Compound	Symmetry	System	Functional	Remark	Result	lab value
TiSi	Cmmm	(100) surface, 7.3 Å film	WC	-	DOS within ~0.2 eV of EF 0.710 states/eV per atom	-
TiPdSi₂(110)	Pmc2₁	8.8 Å film	GGA-PBE	-	DOS within ~0.2 eV of EF 0.559 states/eV per atom	-
Ni₃TeP₃Cl₃	R3	2D sheet, 1 layer	PBE+D3(BJ)	-	DOS within ~0.2 eV of EF 0.565 states/eV per atom	-
AuAg	-	(112̄0)-oriented film, about 9 Å thick ({110} on the underlying cubic axes), with Cd for the outermost Ag	WC	-	DOS within ~0.2 eV of EF 0.330 states/eV per atom	-
PbCdTe₂	R3̄m	-	LDA	doubtful	DOS within ~0.2 eV of EF 0.179 states/eV per atom	-
Ni2AlBi	Pmn21	(100) surface, 7.9 Å film	LDA	-	DOS within ~0.2 eV of EF 0.536 states/eV per atom	-
NaCoO2	Pmmn	-	GGA-PBEsol	-	DOS within ~0.2 eV of EF 0.772 states/eV per atom; spin polarization near the Fermi level -67.59 %; largest on-site spin moment 0.565 μB	-
WTi₃C₄(112̄0)	R3̄m	4.6 Å film	GGA-PBEsol	-	DOS within ~0.2 eV of EF 0.549 states/eV per atom	-
In(001)	Cmce	5.1 Å film	GGA-PBEsol	doubtful	DOS within ~0.2 eV of EF 0.531 states/eV per atom	-
L12 Pd₃Fe	-	-	GGA-PBE	-	DOS within ~0.2 eV of EF 0.761 states/eV per atom; spin polarization near the Fermi level -47.54 %; largest on-site spin moment 3.370 μB	ordered moment = 2.86 μB (for Fe, ordered alloy, neutron diffraction)
LiCoAs	P4/nmm	(100) surface, 9.4 Å film	r²SCAN	-	DOS within ~0.2 eV of EF 0.613 states/eV per atom	-
α-Fe(110)	-	16.0 Å film	GGA-PBEsol	-	DOS within ~0.2 eV of EF 1.048 states/eV per atom; spin polarization near the Fermi level 22.96 %; largest on-site spin moment 2.557 μB	-
Ag₂In₃(0001)	P3̄m1	11.7 Å film	LDA	-	DOS within ~0.2 eV of EF 0.404 states/eV per atom	-
Ti5Nb	Cm	(010) surface, 4.3 Å film	r²SCAN	-	DOS within ~0.2 eV of EF 1.479 states/eV per atom	-
ZrMoTe₈(100)	P422	6.6 Å film	GGA-PBE	-	DOS within ~0.2 eV of EF 0.632 states/eV per atom	-
HfTi₂V₂N₅	Immm	-	GGA-PBE	-	DOS within ~0.2 eV of EF 0.625 states/eV per atom	-
SrPbCuO₃	Imm2	-	GGA-PBEsol	-	DOS within ~0.2 eV of EF 0.126 states/eV per atom	-
HfN(101̄0)	P6₃/mmc	10.9 Å film	r²SCAN	-	DOS within ~0.2 eV of EF 0.365 states/eV per atom	-
Ru	-	(0001)-oriented film, about 9 Å thick	GGA-PBEsol	-	DOS within ~0.2 eV of EF 1.242 states/eV per atom	-
TiSSe	P3m1	2D sheet, 3 layers	optB88-vdW	-	DOS within ~0.2 eV of EF 0.228 states/eV per atom	-
TiAl(112̄0)	P6̄m2	7.1 Å film	GGA-PBEsol	-	DOS within ~0.2 eV of EF 0.908 states/eV per atom	-
Ti5CN4	Immm	-	GGA-PBE	-	DOS within ~0.2 eV of EF 0.381 states/eV per atom	-
Y₂Al₃As₂	C2/m	-	LDA	-	DOS within ~0.2 eV of EF 0.329 states/eV per atom	-
Cu₅Al(001)	P2/m	19.0 Å film	GGA-PBE	-	DOS within ~0.2 eV of EF 0.305 states/eV per atom	-
MgO	-	(101̄0)-oriented film, about 12 Å thick, with Ni for the outermost Mg	r²SCAN	-	DOS within ~0.2 eV of EF 0.179 states/eV per atom	-
PtCu2	I4/mmm	(100) surface, 4.1 Å film	GGA-PBEsol	doubtful: the cell's symmetry or starting geometry may have kept it from a lower structure	DOS within ~0.2 eV of EF 0.757 states/eV per atom	-
RuFe	-	(110)-oriented film, about 8 Å thick, with Ni for the outermost Ru	PBE+rVV10L	-	DOS within ~0.2 eV of EF 1.247 states/eV per atom; spin polarization near the Fermi level -22.27 %; largest on-site spin moment 3.110 μB	-
Ti3CuAl2	P2/m	(001) surface, 6.8 Å film	LDA	-	DOS within ~0.2 eV of EF 1.396 states/eV per atom; largest on-site spin moment 0.000 μB	-
PbSiGe₂(112̄0)	R3m	6.3 Å film	LDA	-	DOS within ~0.2 eV of EF 0.286 states/eV per atom	-
NaCl-type AlAs	-	-	r²SCAN	-	DOS within ~0.2 eV of EF 0.349 states/eV per atom; mean Fermi velocity ⟨vF⟩ 7.430 10⁵ m/s	-
L10 NiCu(110)	-	7.0 Å film	GGA-PBEsol	-	DOS within ~0.2 eV of EF 1.643 states/eV per atom	-
PtPdMg₂(010)	C2/m	7.5 Å film	GGA-PBE	-	DOS within ~0.2 eV of EF 0.412 states/eV per atom	-